Simulation summary

YNiP2 (yttrium nickel phosphide) in I-4m2 by r²SCAN -> cell volume per atom 16.6 Å^3/atom
Nb2V3B6 (niobium vanadium boride) in Cmmm by r²SCAN -> avg. Bader charge (Nb) 1.09 e, avg. Bader charge (V) 1.13 e, avg. Bader charge (B) -0.93 e
KPbMgCl6 in P-31c by HSE06 -> theoretical band gap 0.85 eV
ordered Ba0.5Sr0.5Pt in Amm2 by r²SCAN -> avg. Bader charge (Ba) 1.21 e, avg. Bader charge (Sr) 1.37 e, avg. Bader charge (Pt) -1.29 e
Hf4GeC2Bi in P-6m2 by r²SCAN -> bare conduction-electron plasma energy Ep 5.43 eV, minimum principal-axis bare plasma energy ħω_p,min 2.61 eV, lowest plasmon energy 7.84 eV, LSPR quality factor −ε′/ε″ (λ = 633 nm) 0.16, solar absorptance αs (opaque) 40 %, VLT (10 nm film) 29 %
ScMnCu4Al2 intermetallic in P4/mmm by r²SCAN -> 400–700 nm absorption cross section per volume of a sphere in water in the small-particle limit 19 μm²/μm³, 700–1350 nm absorption cross section per volume of a sphere in water in the small-particle limit 5.1 μm²/μm³
C17H23Cl2N3O2Zn in P1 by r2SCAN+rVV10 -> B0 11 GPa
Sr2MgWO6 (strontium magnesium tungsten oxide) in Fm-3m by r²SCAN -> electron band mass 1.20 m_0
Zr5Ga2Se2 (zirconium gallium selenide) in Cmce by r²SCAN -> free-carrier plasma frequency 1.96 eV, vF,rms 2.91 ×10⁵ m/s, ρλ 40.3 ×10⁻¹⁶ Ω m², lowest free-carrier plasma energy 1.84 eV, maximum plasma frequency 2.16 eV, electrical resistivity times electron mean free path (ρ·λ) for transport along the best axis 34.3 ×10⁻¹⁶ Ω m²
C16H18ClNO2S in P-1 by r2SCAN+rVV10 shifted to the HSE06 gap -> optical absorption edge at 1 μm⁻¹ (direct transitions only) 4.73 eV, theoretical E_onset − Eg 0.02 eV, optical absorption edge at 10 μm⁻¹ (direct transitions only) 4.82 eV, α_direct at λ = 589 nm 0.00 per μm, photovoltaic efficiency limit of a 0.5 μm film from direct optical transitions 0.0 %
Zr4NbIn3 intermetallic in I4/mcm by r²SCAN -> In–In nearest-neighbor distance 2.77 Å, Nb–Nb nearest-neighbor distance 2.77 Å, shortest Nb–In bond length 2.93 Å, shortest Zr–In bond length 2.98 Å
Sr4Pd2Ag5 intermetallic in P2/m by r²SCAN -> absorptive part of the interband relative permittivity at 3 eV 5.8, absorptive part of the interband relative permittivity at 5 eV 3.0
Sc3Hf2In3 in Immm by r²SCAN -> average QTAIM atomic volume of Sc 13.3 Å3, average QTAIM atomic volume of Hf 23.1 Å3, average QTAIM atomic volume of In 31.0 Å3
ZrNi4Cu in F-43m by r²SCAN -> B0 195 GPa
NpBr3Cl in Pmma by r2SCAN+rVV10 -> formation energy relative to the convex hull 21 meV atom⁻¹, atomisation energy per atom 3.86 eV/atom, density ρ 5.13 g/cc, formation enthalpy with spin-orbit coupling -1.716 eV/atom
LiPt4CdP (lithium platinum cadmium phosphide) in P4/mmm by r²SCAN -> shortest Pt–P bond length 2.43 Å, shortest Li–Cd bond length 2.77 Å